formula  symmetry  case  theory  remark  result
tetragonal CsRb2RhO4  #119  -  PBEsol+SOC  -  max. atomic spin moment ms 0.883 μB; magnitude of the largest atomic orbital magnetic moment 0.002 μB
SrSn2Te3  P-3m1  -  PET-OMat-S (machine-learned potential)  without LO-TO splitting  ω_max(Γ) 133 cm⁻¹
rhombohedral ordered Sn0.5Ge1.5O3  #146  -  SCAN  -  conduction-band effective mass 1.33 m₀
half-Heusler TiPtGe  -  -  WC  -  conduction-band effective mass 0.54 m₀
tetragonal LaAgAuGa2  #129  -  optPBE-vdW  -  density of states N(E) averaged over approximately EF ± 0.2 eV 0.628 states/eV per atom
YSc2In2N5  R3m  +2.25% uniaxial strain along [0001], other dimensions held  r²SCAN  -  conduction-band effective mass 0.57 m₀
tetragonal HfMnRhFe  #111  -  PBEsol  -  formation energy -0.3 eV atom⁻¹
rhombohedral PbB2ZrO6  #148  -  LAK  doubtful  conduction-band effective mass 1.19 m₀
anti-CdI2-type dititanium monoxide  #164  +2.25% shear strain between [0001] and [1-100]  LDA (VWN)  -  density of states N(E) averaged over approximately EF ± 0.2 eV 0.362 states/eV per atom; average Fermi velocity 3.800 10⁵ m/s
tetragonal ZrTaAu8  #83  -  PBEsol  -  cell volume per atom 17 Å3/atom
cubic Cs4MoS4  #215  -  MACE-MPA-0 (machine-learned potential)  -  cell volume per atom 40 Å3/atom
orthorhombic Hf5ZrAlAs2  #38  -  HSE06  -  cell volume per atom 20 Å3/atom
cubic Cu7Pb  #225  -  SevenNet-0 (machine-learned potential)  -  formation energy 0.2 eV atom⁻¹
hexagonal SrIr3Ga2  #191  +3.38% shear strain between [1-100] and [11-20]  SG4  doubtful  density of states N(E) averaged over approximately EF ± 0.2 eV 0.538 states/eV per atom
tetragonal Pd5PbAs  #123  -  AM05  -  density of states N(E) averaged over approximately EF ± 0.2 eV 0.454 states/eV per atom
hexagonal zinc(II) sulfide  #186  +3% biaxial strain in the (0001) plane, other dimensions held  r²SCAN  -  average distance from each atom to its closest neighbor 2.361 Å; d_min(Zn–first shell) 2.359 Å; distance from Zn to its farthest first-shell neighbor 2.389 Å